DFT results

formula  symmetry  case  method  result  measured
SnZrO3  Amm2  ε_biax = +1% in the (010) plane, all other strains zero  GLLB-SC  calculated smallest direct gap 4.137 eV  -
Mg3CdZn2S6  Cm  -  DSH  calculated smallest direct gap 4.223 eV  -
Ca2CdTe3  Immm  -  HSE06 hybrid DFT  calculated smallest direct gap 2.018 eV; reciprocal of the direction-averaged inverse hole effective mass 0.341 m_0  -
scandium(III) oxide (Sc2O3)  R-3  -  HSEsol  calculated smallest direct gap 5.917 eV  Sc2O3 (Ia-3): band gap 5.7 eV
TiPt2S5Se  Cm  -  HSE06+D3(BJ)  calculated smallest direct gap 1.371 eV  -
aluminium tetraoxycarbide (Al4CO4)  Cmc2_1  [010]–[100] shear strain: +4.5%  GW (G0W0 from r2SCAN)  calculated smallest direct gap 6.162 eV; optical transition energy (median) 11.73 eV  -
Zn4S3Te  R3m  at a pressure of 6 GPa  HSE06 hybrid DFT  calculated smallest direct gap 1.322 eV  -
Rb2Al2Se3S  P1  -  r2SCAN meta-GGA  calculated smallest direct gap 3.390 eV  -
Li2Ti7Nb6O30  P3  -1.5% uniaxial strain along [1-100]  HSE06 hybrid DFT  calculated smallest direct gap 3.994 eV; strain energy 1.180 meV atom⁻¹; σ (uniaxial, tension positive) -2.488 GPa  -
KNaSr2Cl6  R3  +2.25% uniaxial deformation along [11-20], cell otherwise fixed  HSEsol  calculated smallest direct gap 6.436 eV  -
C4H6Se  C2/c  -  HSE06+D3(BJ)  calculated smallest direct gap 2.652 eV  -
Sr2CaCl6  Immm  -  HSE06+D3  calculated smallest direct gap 6.635 eV  -